DFT results

tetragonal HfScSb [P4/nmm, no. 129], magnesium substitutional on scandium (MgSc), substituted fraction x = 1/8 | HSE06 | density of states within about 0.4 eV of the Fermi level 0.536 states/eV per atom
tetragonal AlNi₄Ca₂Si₃ [P4̄m2, no. 115], neutral hydrogen interstitial defect (Hᵢ), simulation box of 30 atoms | MVS | density of states within about 0.4 eV of the Fermi level 0.575 states/eV per atom
γ-Ti₃O₅, silicon substitutional on oxygen (SiO) (site 1 of 3), substituted fraction x = 1/20 | r2SCAN | density of states within about 0.4 eV of the Fermi level 0.579 states/eV per atom
TiNi2Si6 [P-3m1], neutral Si vacancy (next to 1 Ni, 3 Si and 3 Ti), 36-atom cell, from the pure elements | HSE06 (remark: doubtful: it includes the strain energy of another functional's geometry) | formation energy 1.2 eV